First-principles data

According to DFT-PBE, ordered GeTe0.75S0.25 in Pm-3m, no. 221 (remark: doubtful: the cell and its end members may not have kept one structure) has an energy of mixing from GeS and GeTe in the Fm-3m structure of 67.98 meV/atom.